Simulation summary

AM05 predicts that LaRu₂SiAs in I4mm, no. 107 has a calculated band gap of 0.00 eV. GGA-PBEsol predicts that LaPdCuZn in R3m (-3.6% biaxial strain in the (11-20) plane) (remark: doubtful: two programs disagree under PBEsol) has a total energy per atom referenced to zero strain of 21.41 meV atom⁻¹. GGA-PBEsol gives K₂MgH₃F in Immm, no. 71 (under 6 GPa) a static relative permittivity of 6.2. r²SCAN gives the strontium scandium sulfide SrSc₂S₄ in I422, no. 97 a static relative permittivity of 12.7. r²SCAN predicts that V₂Ir₃Ga intermetallic in P4/mmm, no. 123 has an out-of-plane (c-axis) ρλ product of 11.68 10⁻¹⁶ Ω m². DFT-LDA gives Hf₂VS₃Te₃ in P3m1, no. 156 a magnetic moment per atom of 0.13 μB per atom. WC predicts that Y₃ZnAl₂ intermetallic in P4/mmm, no. 123 has a calculated band gap of 0.00 eV. Experiment gives unstrained CdS (hexagonal, P63mc) a band gap of 2.42 eV. HSE predicts that NaCl-type CdS (+2% biaxial strain parallel to (111)) has a calculated lowest direct band-gap energy E_dir of 2.406 eV.